Simulation summary

formula, case, functional, remark, result
O vacancy with added H near the amorphous Al₂O₃/amorphous InGaZn₄O₇ interface, 6.4 Å into the a-InGaZn₄O₇ from interface 1, HISS, one site in one model; the glass itself may hold the carrier; the passivant doesn't stay bonded at the defect; includes a wider rearrangement of the stack; the same calculation in HSE06 missed its lab check, +3/+1 trap level above the valence band edge of amorphous InGaZn₄O₇ 2.52 eV
"V_O with NH added, near the amorphous HfO₂/amorphous InGaZn₄O₇ interface", 0.2 Å into the a-HfO₂ from interface 1, DFT-HSE06, one site in one model; a metastable level; the glass itself may hold the carrier; the passivant doesn't stay bonded at the defect; this method missed its lab check, +1/0 trap level above the valence band edge of amorphous InGaZn₄O₇ 0.65 eV